{"compound": "Ti63Ga", "space_group": "Fmm2", "method": "r²SCAN", "heat of formation [eV atom⁻¹]": 0.00}
{"compound": "Sr6SnO8", "space_group": "Fm-3m", "method": "HSE06", "heat of formation [eV atom⁻¹]": -2.59}
{"compound": "KBiW2O8", "space_group": "C2/c", "method": "r²SCAN", "heat of formation [eV atom⁻¹]": -2.19}
{"compound": "Li2MgGeO4", "space_group": "Pmn21", "method": "HSE06", "heat of formation [eV atom⁻¹]": -2.25}
{"compound": "Cr5SiB2", "space_group": "I4/mcm", "method": "r²SCAN", "heat of formation [eV atom⁻¹]": -0.27}
{"compound": "Sr2InTaO6", "space_group": "I4/m", "method": "r²SCAN", "heat of formation [eV atom⁻¹]": -2.98}
{"compound": "AcAgOSe", "space_group": "P4/nmm", "method": "HSE06", "heat of formation [eV atom⁻¹]": -2.14}
{"compound": "Pr2Mn3Cu9As7", "space_group": "P-6", "method": "r²SCAN", "heat of formation [eV atom⁻¹]": -0.46}
{"compound": "wurtzite CdSe", "space_group": "P63mc", "method": "HSE06", "heat of formation [eV atom⁻¹]": -0.76, "experiment": "formation enthalpy = -136 kJ/mol, or -0.705 eV/atom (α (hexagonal), 298 K)"}
{"compound": "PtBe7Sn8As16", "space_group": "I-4", "method": "r²SCAN", "heat of formation [eV atom⁻¹]": -0.21}
{"compound": "ErPdGa", "space_group": "Pnma", "method": "r²SCAN", "heat of formation [eV atom⁻¹]": -0.96}
{"compound": "Fe13Ge3", "space_group": "Pm-3m", "method": "r²SCAN", "heat of formation [eV atom⁻¹]": -0.04}
{"compound": "HfTa5Nb6", "space_group": "Immm", "method": "r²SCAN", "heat of formation [eV atom⁻¹]": 0.03}
{"compound": "Nb12InAl3", "space_group": "Pmmm", "method": "r²SCAN", "heat of formation [eV atom⁻¹]": -0.18}
{"compound": "beta-BiNbO4", "method": "r²SCAN", "heat of formation [eV atom⁻¹]": -2.30}
{"compound": "HfReMn", "space_group": "Amm2", "method": "r²SCAN", "heat of formation [eV atom⁻¹]": -0.34}
{"compound": "Zn26AlS27", "space_group": "F-43m", "method": "r²SCANh", "heat of formation [eV atom⁻¹]": -1.00}
{"compound": "La2TiO5", "space_group": "Pnma", "method": "r²SCAN", "heat of formation [eV atom⁻¹]": -3.68}
{"compound": "InP3O9", "space_group": "Cc", "method": "HSE06", "heat of formation [eV atom⁻¹]": -2.18}
{"compound": "sphalerite ZnTe", "method": "r²SCAN+rVV10", "heat of formation [eV atom⁻¹]": -0.53, "experiment": "formation enthalpy = -119.2 kJ/mol (zincblende, 298 K)"}
{"compound": "La5Ge3N", "space_group": "Pnma", "method": "r²SCAN+rVV10", "heat of formation [eV atom⁻¹]": -1.09}
{"compound": "Ba2Ag2Sn", "space_group": "Immm", "method": "r²SCAN", "heat of formation [eV atom⁻¹]": -0.49}
{"compound": "Zr5Ru19P12", "space_group": "P-62m", "method": "r²SCAN", "heat of formation [eV atom⁻¹]": -0.89}
{"compound": "Li16Ta15NbO48", "space_group": "Cm", "method": "r²SCANh", "heat of formation [eV atom⁻¹]": -2.84}